Formula, Space group, Case, Functional, Mean atomic volume [Å³ per atom]
BaMg2S3, P-3m1, -, PET-OMat-S (machine-learned potential), 22
trigonal BaCaAg2As2, P-3m1, +2% biaxial strain in the (11-20) plane, PBEsol, 25
TiZnAl, P-6m2, -, HSE06, 15
monoclinic LaCN2Br, P2_1/m, -, r²SCAN, 17
TaHf3C4, Pm-3m, -, PBEsol, 12
tetragonal CdSnZn2Te4, I-4, -, HSE12+SOC, 34
tetragonal Na3TaSe4, I-42m, at 3 GPa, r2SCAN+D3(BJ)-ATM, 28
SbAlF6, R-3, -, PBEsol, 14
orthorhombic ScInCaSe3, Cmcm, -, MACE-MPA-0 (machine-learned potential), 28
HfZrPtS6, P3m1, -, HSE06+D3(BJ), 20
cubic Pt3Cd, Pm-3m, -0.8% biaxial strain in the (001) plane, GAM, 17
tetragonal Fe3Co4Ge, P4/mmm, at 4 GPa, r2SCAN+rVV10, 11
tetragonal ordered Mg0.75Zn0.25Au, P4/mmm, -, GAM, 18
orthorhombic Mg2SnZnO4, Pmm2, -, MACE-MPA-0+D3(BJ) (machine-learned potential), 12
tetragonal RbIr2As2, I4/mmm, -, optB88-vdW, 23
cubic AuPbBi, F-43m, -, r²SCAN, 29